Formula & Space group & Theory & Magnetic moment [μ_B/atom] \\
\hline
ZrHf$_2$N$_2$ & #166 & r2SCAN meta-GGA & 0.00 \\